cubic yttrium(III) oxide [Ia3̄], Ge-vacancy pair (Ge_Y–v_O), charge -2, spin 1/2, on the Y site with 6 O at a mean 2.28 Å, about C1 symmetry, nucleus: O with 1 Ge at 1.93 Å and 3 Y at 2.23 to 2.34 Å, 1.93 Å from the atom with the most spin
functional: PBEsol on HSE06 geometries
isotropic ¹⁷O HFCC: -4.83 MHz
A_dip(¹⁷O) (A∥ = A_iso + 2A_dip): -8.15 MHz
¹⁷O NQCC: -4.63 MHz
integrated spin magnetization in the atom's Voronoi volume: 0.058 electrons

quartz (silicon dioxide) [P3₂21], C-Na pair (C_Si–Naᵢ), charge 0, spin 1/2, about C1 symmetry, nucleus: O with 1 C at 1.37 Å, 1 Si at 1.65 Å and 1 Na at 2.77 Å, 1.37 Å from the atom with the most spin
functional: HSE06
isotropic ¹⁷O HFCC: -6.27 MHz
A_dip(¹⁷O) (A∥ = A_iso + 2A_dip): -16.3 MHz
¹⁷O NQCC: -9.10 MHz
η: 0.48
integrated spin magnetization in the atom's Voronoi volume: 0.084 electrons
s-projected spin magnetization within the atom's PAW sphere: 0.001 electrons

MgO [Fm-3m], Na on Mg's site next to Ti on Mg's site, charge -1, spin 1, about C2v symmetry, nucleus: O with 5 Mg at 2.07 to 2.13 Å and 1 Ti at 2.17 Å, 2.17 Å from the atom with the most spin, mean of 2 alike
functional: PBEsol on HSE06 geometries
isotropic ¹⁷O HFCC: 1.23 MHz
A_dip(¹⁷O) (A∥ = A_iso + 2A_dip): -1.92 MHz
integrated spin magnetization in the atom's Voronoi volume: 0.034 electrons

ordered Hf₀.₅Zr₀.₅O₂ [Pc], La-W pair (La_Zr–W_Hf), polar orthorhombic phase, Hf and Zr in alternate (001) planes, charge -2, spin 3/2, about C1 symmetry, nucleus: O with 2 Zr at 2.01 to 2.14 Å and 1 W at 2.06 Å, 2.06 Å from the atom with the most spin
functional: HSE06
isotropic ¹⁷O HFCC: -3.91 MHz
A_dip(¹⁷O) (A∥ = A_iso + 2A_dip): 2.10 MHz
integrated spin magnetization in the atom's Voronoi volume: 0.110 electrons
s-projected spin magnetization within the atom's PAW sphere: 0.001 electrons
integrated p spin density inside the atomic PAW sphere: 0.025 electrons

baddeleyite-type hafnium dioxide, Sc-H pair (Sc_Hf–Hᵢ), charge -1, spin 1/2, about C1 symmetry, nucleus: O with 1 H at 0.99 Å, 1 Sc at 2.12 Å and 2 Hf at 2.19 to 2.21 Å, 2.19 Å from the atom with the most spin
functional: PBEsol on HSE06 geometries
remark: this charge is never the stable one
isotropic ¹⁷O HFCC: -29.4 MHz
A_dip(¹⁷O) (A∥ = A_iso + 2A_dip): -7.61 MHz
¹⁷O NQCC: -5.69 MHz
integrated spin magnetization in the atom's Voronoi volume: 0.044 electrons

monoclinic zirconium oxide, Ti-F pair (Ti_Zr–Fᵢ), charge -2, spin 1/2, about C1 symmetry, nucleus: O with 2 Zr at 2.04 to 2.07 Å, 1 Ti at 2.13 Å and 1 F at 2.30 Å, 2.13 Å from the atom with the most spin
functional: PBEsol on HSE06 geometries
isotropic ¹⁷O HFCC: 1.59 MHz
A_dip(¹⁷O) (A∥ = A_iso + 2A_dip): -2.05 MHz
¹⁷O NQCC: 2.41 MHz
integrated spin magnetization in the atom's Voronoi volume: 0.017 electrons

α-aluminium oxide, C-C pair (C_O–C_O), charge -1, spin 1/2, about C1 symmetry, nucleus: O with 4 Al at 1.87 to 1.93 Å, 2.81 Å from the atom with the most spin
functional: r²SCAN on HSE06 geometries
remark: in a test radical the isotropic part was over 25% off the all-electron value
isotropic ¹⁷O HFCC: -12.1 MHz
A_dip(¹⁷O) (A∥ = A_iso + 2A_dip): -2.76 MHz

tetragonal strontium titanium oxide, Co-on-Ti substitution (Co_Ti), charge -1, spin 2, about C1 symmetry, nucleus: O with 1 Ti at 1.87 Å, 1 Co at 2.02 Å and 2 Sr at 2.66 to 2.67 Å, 2.02 Å from the atom with the most spin
functional: DD-PBE0 on HSE06 geometries
remark: the ground state is unsure; some of the distortion may be the host's own
isotropic ¹⁷O HFCC: -14.2 MHz
A_dip(¹⁷O) (A∥ = A_iso + 2A_dip): -2.52 MHz
¹⁷O NQCC: -1.73 MHz
integrated spin magnetization in the atom's Voronoi volume: 0.111 electrons

zinc(II) oxide, Rh-on-Zn substitution (Rh_Zn), charge +2, spin 1/2, about Cs symmetry, nucleus: O with 1 Rh at 1.93 Å and 3 Zn at 2.00 to 2.09 Å, 1.93 Å from the atom with the most spin, mean of 2 alike
functional: HSE06
isotropic ¹⁷O HFCC: -35.1 MHz
A_dip(¹⁷O) (A∥ = A_iso + 2A_dip): -23.1 MHz
¹⁷O NQCC: 5.09 MHz
η: 0.80
integrated spin magnetization in the atom's Voronoi volume: 0.130 electrons
s-projected spin magnetization within the atom's PAW sphere: 0.004 electrons

hafnium orthosilicate [I4₁/amd], Al-La pair (Al_Si–La_Hf), charge -1, spin 1/2, about C1 symmetry, nucleus: O with 1 Al at 1.69 Å, 1 Hf at 2.02 Å and 1 La at 2.35 Å, 2.47 Å from the atom with the most spin
functional: DD-PBE0 on HSE06 geometries
isotropic ¹⁷O HFCC: -8.00 MHz
A_dip(¹⁷O) (A∥ = A_iso + 2A_dip): -18.8 MHz
¹⁷O NQCC: 2.68 MHz
integrated spin magnetization in the atom's Voronoi volume: 0.104 electrons

ZrSiO4 [I41/amd], F on O's site next to a vacancy of O, charge 0, spin 1/2, about Cs symmetry, nucleus: O with 1 Si at 1.63 Å and 2 Zr at 2.14 to 2.26 Å, 3.05 Å from the atom with the most spin, mean of 2 alike
functional: PBEsol on HSE06 geometries
remark: this charge is never the stable one
isotropic ¹⁷O HFCC: -21.8 MHz
A_dip(¹⁷O) (A∥ = A_iso + 2A_dip): -4.83 MHz
integrated spin magnetization in the atom's Voronoi volume: 0.046 electrons

β-gallia [C2/m], C-Fe pair (C_O–Fe_Ga), charge +1, spin 2, on the Ga site with 6 O at a mean 2.00 Å and the O site with 3 Ga at a mean 1.87 Å, about Cs symmetry, nucleus: O with 3 Ga at 1.87 to 2.09 Å and 1 Fe at 2.01 Å, 2.01 Å from the atom with the most spin
functional: HSE06
remark: may be spin-contaminated
isotropic ¹⁷O HFCC: -12.0 MHz
A_dip(¹⁷O) (A∥ = A_iso + 2A_dip): -3.59 MHz
¹⁷O NQCC: -2.53 MHz
η: 0.15
integrated spin magnetization in the atom's Voronoi volume: 0.091 electrons
s-projected spin magnetization within the atom's PAW sphere: 0.006 electrons

tetragonal germanium oxide, Ru-on-Ge substitution (Ru_Ge), charge +1, spin 3/2, about D2h symmetry, nucleus: O with 3 Ge at 1.87 to 1.92 Å, 4.41 Å from the atom with the most spin, mean of 8 alike
functional: DD-PBE0 on HSE06 geometries
isotropic ¹⁷O HFCC: -0.29 MHz
A_dip(¹⁷O) (A∥ = A_iso + 2A_dip): -0.28 MHz
¹⁷O NQCC: 7.96 MHz
integrated spin magnetization in the atom's Voronoi volume: 0.003 electrons

disilicon dinitride oxide [Cmc2₁], N-O pair (N_O–O_N), charge +1, spin 1/2, about C1 symmetry, nucleus: O with 3 Si at 1.77 to 1.79 Å, part of the defect, 2.86 Å from the atom with the most spin
functional: HSE06
isotropic ¹⁷O HFCC: 3.25 MHz
A_dip(¹⁷O) (A∥ = A_iso + 2A_dip): -0.11 MHz
¹⁷O NQCC: 6.50 MHz
η: 0.05
integrated spin magnetization in the atom's Voronoi volume: -0.002 electrons
integrated p spin density inside the atomic PAW sphere: -0.001 electrons

hexagonal lanthanum(III) oxide [P3̄m1], Si-vacancy pair (Si_La–v_O), charge 0, spin 1/2, on the O site with 4 La at a mean 2.39 Å, about Cs symmetry, nucleus: O with 1 Si at 1.71 Å and 3 La at 2.57 to 2.68 Å, 4.36 Å from the atom with the most spin, mean of 2 alike
functional: DD-PBE0 on HSE06 geometries
remark: this charge is never the stable one
isotropic ¹⁷O HFCC: -4.55 MHz
A_dip(¹⁷O) (A∥ = A_iso + 2A_dip): -0.46 MHz
¹⁷O NQCC: -2.95 MHz
integrated spin magnetization in the atom's Voronoi volume: 0.004 electrons

bixbyite indium sesquioxide [Ia3̄], Sn-Zn pair (Sn_In–Zn_In), charge +1, spin 1/2, on the In site with 6 O at a mean 2.19 Å and the In site with 6 O at a mean 2.19 Å, about C1 symmetry, nucleus: O with 3 In at 2.17 to 2.27 Å, with the most spin
functional: PBEsol on HSE06 geometries
remark: a lower, rearranged state exists
isotropic ¹⁷O HFCC: -24.9 MHz
A_dip(¹⁷O) (A∥ = A_iso + 2A_dip): -81.2 MHz
¹⁷O NQCC: -7.03 MHz
integrated spin magnetization in the atom's Voronoi volume: 0.551 electrons

rutile (titania), Os-on-Ti substitution (Os_Ti), charge +3, spin 1/2, about D2h symmetry, nucleus: O with 1 Os at 1.84 Å and 2 Ti at 2.14 to 2.15 Å, 1.84 Å from the atom with the most spin, mean of 2 alike
functional: PBEsol on HSE06 geometries
isotropic ¹⁷O HFCC: 0.69 MHz
A_dip(¹⁷O) (A∥ = A_iso + 2A_dip): 1.35 MHz
¹⁷O NQCC: -1.56 MHz
integrated spin magnetization in the atom's Voronoi volume: -0.012 electrons